DFT results

compound	symmetry	system	theory	result
manganese beryllium silicide MnBeSi	Cmcm	spin polarisation off	r2SCAN meta-GGA	density 5.14 g/cm³; cohesive energy 3.97 eV/atom; states at Fermi level 0.302 per eV per atom
lithium niobate-type zinc metagermanate	-	-	r2SCAN meta-GGA	density 6.52 g/cm³; energy above competing phases 81 meV/atom; cohesive energy 4.47 eV/atom
KV(HPO3)2	Cmc21	-	r²SCAN+U	density 2.75 g/cm³; energy above competing phases -11 meV/atom
YRh2PdPt4Al4	I4/mmm	-	r2SCAN meta-GGA	density 11.94 g/cm³; cohesive energy 5.82 eV/atom; states at Fermi level 0.155 per eV per atom